DFT results

Formula  Case  Functional  Remark  Result
α-cristobalite SiO2(101) with 4.9 Si-CH3 per nm²  etch step (*O)3Si(CH3) + H2O(g) → (*O)3Si(OH) + CH4(g) (H2O replacing CH3), 1.63 nm² cell  transition-state theory on HSE06-D3(BJ)//r²SCAN+rVV10 with a ωB97M-V cluster correction  r2SCAN+rVV10 missed its lab check on barriers  log₁₀[r(1 Torr, 25 °C)/s⁻¹] for reaction from the gas phase (r per free site) -33.5; log₁₀[r(1 Torr, 250 °C)/s⁻¹] for reaction from the gas phase (r per free site) -18.3; log₁₀[r(1 Torr, 600 °C)/s⁻¹] for reaction from the gas phase (r per free site) -10.2; common logarithm of the rate coefficient in s⁻¹ for crossing the barrier from the adsorbed state at 25 °C -27.9; common logarithm of the rate coefficient in s⁻¹ for crossing the barrier from the adsorbed state at 250 °C -11.0; common logarithm of the rate coefficient in s⁻¹ for crossing the barrier from the adsorbed state at 600 °C -2.0
clean Si(001)-(2×1)  reaction Si3H8(g) → Si3H7* + H* (dissociative adsorption) at the two atoms of one dimer (bare Si and bare Si), 2.36 nm² cell  transition-state theory on RPBE//r²SCAN+rVV10  r2SCAN+rVV10 missed its lab check on barriers; a lower path may exist  log10 of the gas-surface reaction rate in s⁻¹ per free site at a reactant gas pressure of 1 Torr and 400 °C -3.4; log10 of the gas-surface reaction rate in s⁻¹ per free site at a reactant gas pressure of 1 Torr and 600 °C -2.6; log10 of the gas-surface reaction rate in s⁻¹ per free site at a reactant gas pressure of 1 Torr and 800 °C -2.1; log10 of the gas-surface reaction rate in s⁻¹ per free site at a reactant gas pressure of 1 Torr and 1000 °C -1.7